Computed values

1. bilayer of WSSe (Se-W-S from the bottom) on MoSSe (S-Mo-Se from the bottom) midway between AbA BcB and AbA CaC stacking, sites labeled bottom to top, uppercase for anions and lowercase for cations, strained to the same lattice parameter: rev-vdW-DF2 (remark: not checked against measurements; sensitive to the choice of valence shells) energy difference ΔE with respect to the AbA BcB stacking order 14.33 meV per unit cell, vertical separation between the closest atomic planes of neighboring layers 3.335 Å
2. a bilayer of H-MoSTe (S-Mo-Te from the bottom) on WSe2 in AbA CaC stacking, sites lettered from the bottom, anions in capitals, strained to a common lattice: optB86b-vdW (remark: not checked against measurements; sensitive to the choice of valence shells) energy difference ΔE with respect to the AbA BcB stacking order 9.67 meV per unit cell, vertical separation between the closest atomic planes of neighboring layers 3.082 Å
3. parallel bilayer of H-MoTe2 in AbA AbA stacking, biaxial strain ε = +4%, site order: bottom to top, uppercase = anion: optB86b-vdW (remark: not checked against measurements; sensitive to the choice of valence shells) energy difference ΔE with respect to the AbA BcB stacking order 109.50 meV per unit cell, vertical separation between the closest atomic planes of neighboring layers 4.162 Å
4. intermediate structure of parallel bilayer MoSe2 halfway between the AbA BcB and AbA CaC configurations, biaxial strain ε = -2%, site order: bottom to top, uppercase = anion: optB86b-vdW (remark: not checked against measurements; sensitive to the choice of valence shells) energy difference ΔE with respect to the AbA BcB stacking order 15.16 meV per unit cell, vertical separation between the closest atomic planes of neighboring layers 3.323 Å
5. a parallel bilayer of WS2 midway between AbA BcB and AbA CaC stacking, at -1% biaxial strain, sites lettered from the bottom, anions in capitals: optB86b-vdW (remark: not checked against measurements; sensitive to the choice of valence shells) energy difference ΔE with respect to the AbA BcB stacking order 13.95 meV per unit cell, vertical separation between the closest atomic planes of neighboring layers 3.194 Å
6. a bilayer of WSSe (Se-W-S from the bottom) on WSSe (S-W-Se from the bottom) midway between AbA BcB and AbA CaC stacking, sites lettered from the bottom, anions in capitals: HSE06-D3(BJ) on r2SCAN+rVV10 geometries (remark: not checked against measurements; sensitive to the layer spacing, which this method didn't relax) energy difference ΔE with respect to the AbA BcB stacking order 25.77 meV per unit cell
7. intermediate structure of parallel bilayer MoS2 halfway between the AbA BcB and AbA CaC configurations, biaxial strain ε = +4%, site order: bottom to top, uppercase = anion: optB86b-vdW (remark: not checked against measurements; sensitive to the choice of valence shells) energy difference ΔE with respect to the AbA BcB stacking order 18.04 meV per unit cell, vertical separation between the closest atomic planes of neighboring layers 3.095 Å
8. intermediate structure of parallel bilayer WSe2 halfway between the AbA BcB and AbA CaC configurations, biaxial strain ε = +1%, site order: bottom to top, uppercase = anion: HSE06-D3(BJ) on r2SCAN+rVV10 geometries (remark: not checked against measurements; sensitive to the layer spacing, which this method didn't relax) energy difference ΔE with respect to the AbA BcB stacking order 30.34 meV per unit cell
9. a bilayer of WSSe (Se-W-S from the bottom) on MoSe2 with its upper layer shifted 1/6 of the cell's long diagonal from AbA AbA stacking, sites lettered from the bottom, anions in capitals, strained to a common lattice, AbA BcB is at 1/3: r2SCAN+rVV10 (remark: not checked against measurements) energy difference ΔE with respect to the AbA BcB stacking order 40.84 meV per unit cell, vertical separation between the closest atomic planes of neighboring layers 3.633 Å, Δφ (electrostatic potential in vacuum, above minus below) -685.3 mV